{"compound": "TiBi4", "space_group": "C2/c", "system": "(001) surface, 6.8 Å film", "method": "DFT (PBEsol)", "remark": "doubtful: the cells may differ in a second way, such as a distortion that only some of them made, so their differences needn't come from the stated change", "density of states N(E) averaged over approximately EF ± 0.2 eV [states/eV per atom]": 0.502}
{"compound": "monoclinic Mn3Ga2Al2", "space_group": "#12", "system": "(100)-oriented surface, thickness t = 8.1 Å", "method": "N12", "density of states N(E) averaged over approximately EF ± 0.2 eV [states/eV per atom]": 0.749, "spin polarization near the Fermi level [%]": -15.78, "largest atomic spin magnetic moment [μB]": 3.050}